r²SCAN run on orthorhombic Cr3P2Si (Pnma) finished: mean atomic volume = 14 Å³ per atom
r2SCAN+rVV10 run on La2MgSnTe6 (P21/c) finished: mean atomic volume = 31 Å³ per atom